crystal & symmetry & method & remark & energy of formation [eV/atom] \\
\hline
IrPdO2 & R-3m & r2SCAN+rVV10 & - & -0.52 \\
AuSbSe2 & R-3m & GAM & - & 0.08 \\
HfZrTa2Si2 & I4mm & HSE & - & -0.78 \\
Ag2Pd2Al3 & Imm2 & AM05 & doubtful: it includes the strain energy of another functional's geometry & -0.44 \\
ScInGa2N4 & C2/m & PET-OMat-S+D3(BJ) (machine-learned potential) & - & -0.54 \\
YPd2P2 & P4/mmm & LDA & - & -0.97 \\
LaNi3ZnAl & P2/m & GGA-PBEsol & - & -0.43 \\
MgHg2STe2 & P3m1 & HSE & doubtful: it includes the strain energy of another functional's geometry & -0.57 \\
AgCuSn4 & P4/mmm & r²SCAN & - & 0.11 \\
Cd2Hg2ZnSe5 & Imm2 & r²SCAN & - & -0.56 \\
Ta2W2Al & I4/mmm & PET-OMat-S (machine-learned potential) & - & -0.06 \\
Ca2Cu3Sn & R-3m & r²SCAN & - & -0.22 \\